First-principles data

- Sc3Hf2Pt2Cu3Sn5 in C2: r²SCAN shear modulus 66 GPa, Young's modulus 165 GPa
- FeCu2Al2 in I4/mmm: r²SCAN shear modulus 87 GPa, Young's modulus 214 GPa
- Hf3Si2S in Pmmn: r²SCAN shear modulus 83 GPa, Young's modulus 210 GPa
- RbSm2CuS4 in Cmcm: r²SCAN+rVV10 shear modulus 33 GPa, Young's modulus 83 GPa
- Rb3Mg2BrCl6 in I4/mmm: r²SCAN+rVV10 shear modulus 14 GPa, Young's modulus 35 GPa
- Pt3Sb2 in Ibam: r²SCAN shear modulus 25 GPa, Young's modulus 70 GPa
- Zr5ZnSb2 in Cmcm: r²SCAN+rVV10 shear modulus 54 GPa, Young's modulus 141 GPa
- CsRb3MgF6 in R-3c: r²SCAN shear modulus 10 GPa, Young's modulus 26 GPa
- Mg4As2Te in Fd-3m: r²SCAN shear modulus 25 GPa, Young's modulus 65 GPa
- HfTiC2 in R-3m: PBEsol shear modulus 185 GPa, Young's modulus 447 GPa
- YAlI6 in P-1: r²SCAN+rVV10 shear modulus 8 GPa, Young's modulus 19 GPa
- V5O12 in P-1: r²SCAN shear modulus 26 GPa, Young's modulus 66 GPa